DFT results

Al5Co2Ir2Ni [P-1, #2], P-1 configuration
functional: DFT-r2SCAN
average volume per atom: 12 Å^3/atom